First-principles data

crystal; method; remark; solute segregation energy from the preferred site in bulk silver (negative for binding) [eV]
Ni diffusion along the Σ9 (221)[1-10] symmetric tilt grain boundary in fcc Ag; r2SCAN; "this method missed its lab check; may depend on the cell's width"; -0.05